First-principles data

Calculations on a (110) film of TaAu2Cu (ca. 8 Å thick, outermost gold exchanged for silver) with TM yield a work function Φ of 4.31 eV.
Calculations on Nb3WMn8 (P3m1) with PBEsol yield a DOS within ~0.4 eV of EF of 1.420 states/eV per atom.